{"compound": "NbPd2Zr3", "space_group": "#123", "method": "PET-OMat-S (machine-learned potential)", "elastic constant C44 [GPa]": 43.86, "Poisson's ratio (Hill average)": 0.388, "longitudinal speed of sound in a polycrystal [km/s]": 4.469, "transverse speed of sound in a polycrystal [km/s]": 1.910, "elastic Debye temperature [K]": 239.6}
{"compound": "CoFeGe2Sc", "space_group": "#119", "system": "(100) surface plane, 5.8 Å thick film", "method": "DFT-PBEsol", "mean distance to the nearest neighbour [Å]": 2.346, "distance between the film's outermost nuclei [Å]": 4.741, "shortest distance between two atoms [Å]": 2.176}